DFT results

ZrTiCl8 (No. 3), biaxial ε∥ = +1%, (001) plane / CHGNet 0.3.0+D3(BJ) (machine-learned potential) / strain energy Es 0.487 meV per atom / average in-plane normal stress (+ tensile, − compressive) 0.314 GPa
InAl2P3 (Cmc21), -2.25% biaxial strain in the (001) plane / GFN1-xTB (tight binding) / strain energy Es 10.93 meV per atom / average in-plane normal stress (+ tensile, − compressive) -3.509 GPa
rock-salt ZnO (Fm-3m), +4.5% biaxial strain in the (001) plane / PBE+D3(BJ) / strain energy Es 22.75 meV per atom / average in-plane normal stress (+ tensile, − compressive) 7.276 GPa
Ga4N2PAs (No. 156), +0.75% axial strain in the [0001] direction / MACE-MPA-0 (machine-learned potential) / strain energy Es 0.371 meV per atom / σ (uniaxial, tension positive) 0.949 GPa